{"formula": "N-Si2Al dangling bond near the polar Al0.25Ga0.75N/Si3N4 interfaces", "case": "1.2 Å into the amorphous Si3N4 from interface 1, the metal face, (0001), of Al0.25Ga0.75N against Si3N4, total charge 0, reaction: N-H + H′2 → N-H′ + HH′", "xc": "r²SCAN+rVV10", "remark": "one path at one site in one model; an end point may not be fully relaxed; the path dips below its end; not checked against measurements", "energy of the final state relative to the neutral passivated site alone and H2 in the gas [eV]": 1.11}
{"formula": "•N≡Ga3 center near the Si3N4 interface with polar GaN surfaces", "case": "0.8 Å into the GaN from interface 2, the N face, (000-1), of GaN against Si3N4, total charge 0, reaction: N-H + H′2 → N-H′ + HH′", "xc": "RPBE", "remark": "one path at one site in one model; an end point may not be fully relaxed; not checked against measurements", "energy of the final state relative to the neutral passivated site alone and H2 in the gas [eV]": 0.83}